First-principles data

crystal, case, theory, remark, result
clean (0001) facet of Ru, "reaction Ru(EtCp)(NC4H4) → Ru(EtCp)* + NC4H4* (Ru(EtCp)(NC4H4) = (ethylcyclopentadienyl)(pyrrolyl)ruthenium) at a full inhibitor layer of acetylacetone (enol) (bound by Hacac → C5H7O2* + ½ H2; 2.5 per nm²), A = 1.57 nm² per cell", r2SCAN+rVV10, "not checked against measurements; an unconfirmed saddle; the inhibitors move aside, over an unknown barrier; the top may be a constrained point on the way into the layer", "saddle-point energy relative to the isolated reactants 0.94 eV; activation energy from the adsorbed state 1.87 eV; ΔETS, inhibited minus uninhibited surface, each at its best site 4.53 eV"
a-Ta2O5 (4.7 OH/nm²), "reaction O-H* + MoOCl4 → O-MoOCl3* + HCl, A = 1.27 nm² per cell", rev-vdW-DF2//r2SCAN+rVV10, "r2SCAN+rVV10 missed its lab check on barriers; a lower path may exist; a proton moves first, over the path's highest saddle; one patch of a glass that a learned potential made; other bonds change too; the slab has a lower form", "transition-state energy (relative to the separated reactants, after a proton's move) -1.23 eV"
bare TiN(100), "reaction Ru(EtCp)2 → C14H17Ru* + H* (by C-H scission, on the surface's metal atoms; Ru(EtCp)2 = bis(ethylcyclopentadienyl)ruthenium) at a full inhibitor layer of acetylacetone (enol) (bound by Hacac → C5H7O2* + ½ H2; 3.4 per nm²), less one molecule per cell,, 1.78 nm² cell", rev-vdW-DF2//r2SCAN+rVV10, not checked against measurements; its electronic state is in doubt, "saddle-point energy relative to the isolated reactants 1.64 eV; activation energy from the adsorbed state 2.17 eV; ΔETS, inhibited minus uninhibited surface, each at its best site 1.15 eV"
clean (111) facet of Cu, "reaction Hf(NMe2)4 → C8H23HfN4* + H* (by C-H scission; Hf(NMe2)4 = tetrakis(dimethylamido)hafnium) at a full inhibitor layer of iodoethane (bound by EtI → C2H5* + I*; 2.7 per nm²), A = 1.48 nm² per cell", optB88-vdW//r2SCAN+rVV10, "not checked against measurements; the inhibitors move aside, over an unknown barrier", saddle-point energy relative to the isolated reactants 0.02 eV; activation energy from the adsorbed state 0.90 eV
a-Al2O3 (7.2 OH/nm²), "reaction [C4H10O3P]* + Ru(tmm)(CO)3 → [C4H10O3P]Ru(tmm)(CO)2* + CO (Ru(tmm)(CO)3 = tricarbonyl(trimethylenemethane)ruthenium) at a full inhibitor layer of butylphosphonic acid (bound by BuPO3H2 + OH* → PC4H10O3* + H2O; 5.4 per nm²), less one molecule per cell,, A = 1.11 nm² per cell", r2SCAN+rVV10, not checked against measurements; one patch of a glass that a learned potential made; the reference layer relaxed to a lower form; the slab has a lower form, saddle-point energy relative to the isolated reactants 1.13 eV; activation energy from the adsorbed state 1.73 eV; E(adsorbed products) − E(separated reactants) 0.95 eV; ΔE_rxn (separated reactants → separated products) 1.24 eV
a-SiO2 (4.1 OH/nm²), "reaction O-H* + Ru(dmpd)2 → O-Ru(dmpd)* + Hdmpd (Ru(dmpd)2 = bis(2,4-dimethylpentadienyl)ruthenium) at a full inhibitor layer of (dimethylamino)trimethylsilane (bound by SiMe3(NMe2) + H* → SiC3H9* + C2H7N; 2.8 per nm²), less one molecule per cell,, A = 1.45 nm² per cell", r2SCAN+rVV10, not checked against measurements; one patch of a glass that a learned potential made; the slab has a lower form, "saddle-point energy relative to the isolated reactants 0.58 eV; activation energy from the adsorbed state 1.33 eV; ΔETS, inhibited minus uninhibited surface, each at its best site 0.48 eV; E(adsorbed products) − E(separated reactants) 0.16 eV; ΔE_rxn (separated reactants → separated products) 0.96 eV"
clean (110) facet of W, "reaction Hf(NMe2)4 → C8H23HfN4* + H* (by C-H scission; Hf(NMe2)4 = tetrakis(dimethylamido)hafnium) at a full inhibitor layer of CF3COOH (bound by CF3COOH → C2OF3* + O* + ½ H2; 3.4 per nm²), less one molecule per cell,, A = 1.48 nm² per cell", rev-vdW-DF2//r2SCAN+rVV10, not checked against measurements, "saddle-point energy relative to the isolated reactants -1.03 eV; ΔETS, inhibited minus uninhibited surface, each at its best site 2.01 eV"
a-HfO2 (6.7 OH/nm²), "reaction HfCl4 → HfCl3* + Cl* at a full inhibitor layer of trimethoxy(phenyl)silane (bound by SiPh(OMe)3 + H* → SiC8H11O2* + CH4O; 2.5 per nm²), A = 1.19 nm² per cell", optB88-vdW//r2SCAN+rVV10, not checked against measurements; an unconfirmed saddle; one patch of a glass that a learned potential made, "saddle-point energy relative to the isolated reactants 0.95 eV; activation energy from the adsorbed state 1.92 eV; ΔETS, inhibited minus uninhibited surface, each at its best site 2.95 eV"
bare Mo(110), "reaction Ru(C6H6)(chd) → C12H13Ru* + H* (by C-H scission; Ru(C6H6)(chd) = (benzene)(1,3-cyclohexadiene)ruthenium), 1.12 nm² cell", r2SCAN+rVV10, this method missed its lab check on barriers, saddle-point energy relative to the isolated reactants -3.71 eV
amorphous Si3N4 with 4.3 NH2 and 4.3 NH per nm², "reaction N-H* + HfCp(NMe2)3 → N-Hf(C5H5)(NMe2)2* + HNMe2 (HfCp(NMe2)3 = (cyclopentadienyl)tris(dimethylamido)hafnium) at a full inhibitor layer of butyltrihydroxysilane (bound by Si(nBu)(OH)3 + NH2* → SiC4H11O3* + NH3; 3.4 per nm²), 1.16 nm² cell", ωB97M-V//r2SCAN+rVV10, "not checked against measurements; from a constrained structure, not a true saddle; its edge-sharing tetrahedra may be unusually reactive; one patch of a glass that a learned potential made; the slab has a lower form", "saddle-point energy relative to the isolated reactants 5.95 eV; activation energy from the adsorbed state 6.85 eV; ΔETS, inhibited minus uninhibited surface, each at its best site 6.49 eV"
amorphous phase of GeO2, "reaction Ge-O + HF → Ge-F + H-O of one molecule with one Ge-O bond, at one 1.76 Å bond picked as typical, with the attacked Ge bonded to O at 1.75, O at 1.76, O at 1.77 and O at 1.77 Å, and the leaving O to 2 Ge at an angle of 126° to the bond", r2SCAN on r2SCAN+rVV10 geometries, "barely checked against measurements; a learned potential made the glass; probably about 0.2 eV too low, to judge by coupled cluster on molecules; the attacked bond doesn't fully break", energy of the activated complex relative to the free gas and the bare glass 0.56 eV; transition-state energy above the molecule's lowest state beside the bond 1.02 eV
amorphous SiBCN with 8% H (modelled as Si28B24N54C8H10), "reaction B-N + HF → B-F + H-N of one molecule with one B-N bond, lowest found in a search over such bonds", PBE0-D3(BJ) on r2SCAN+rVV10 geometries, "barely checked against measurements; the glass is a bond-switching model; this glass's gap and easiest reactions may be those of defects; probably about 0.2 eV too low, to judge by coupled cluster on molecules; the molecule may have easier ways to react; the attacked bond doesn't fully break", energy of the activated complex relative to the free gas and the bare glass -0.48 eV
amorphous phase of Si2N2O, "reaction Si-N + HBr → Si-Br + H-N of one molecule with one Si-N bond, one typical 1.75 Å Si–N bond, bonded neighbours: 2 O and 2 N for the target Si, 3 Si for the outgoing N, whose back-bonds lie at 131° and 132° to the bond", PBE0-D3(BJ) on r2SCAN+rVV10 geometries, "barely checked against measurements; a learned potential made the glass; probably about 0.2 eV too low, to judge by coupled cluster on molecules", energy of the activated complex relative to the free gas and the bare glass 2.79 eV; transition-state energy above the molecule's lowest state beside the bond 1.55 eV
borophosphosilicate glass with three B and two P to 14 Si (modelled as Si28B6P4O75), "reaction B-O + H2 → B-H + H-O of one molecule with one B-O bond, at one 1.35 Å bond picked for a low transition state, with the attacked B bonded to 3 O, and the leaving O to 1 B and 1 Si at an angle of 134° to the bond", r2SCAN on r2SCAN+rVV10 geometries, "barely checked against measurements; the glass is a bond-switching model; probably about 0.2 eV too low, to judge by coupled cluster on molecules; the highest of 2 saddles; the attacked bond doesn't fully break", energy of the activated complex relative to the free gas and the bare glass 0.95 eV; transition-state energy above the molecule's lowest state beside the bond 0.71 eV